Task: estimate the r2SCAN+rVV10 result for the reaction Zn-O + H2 → Zn-H + H-O of one molecule with one Zn-O bond in amorphous ZnSnO3 (at one 2.07 Å bond picked for a low transition state, with the attacked Zn bonded to 4 O, and the leaving O to 3 Zn and 1 Sn at angles of 97°, 111° and 125° to the bond, in the product) (remark: a learned potential made the glass; reducing the cations instead may be far more favourable).
Answer: Bader charge on the attacked Zn atom 1.20 e, Bader charge on the leaving O atom -1.27 e, Bader charge q of the attacking H from the incoming molecule -0.40 e and Bader effective charge of the H atom that undergoes transfer 0.58 e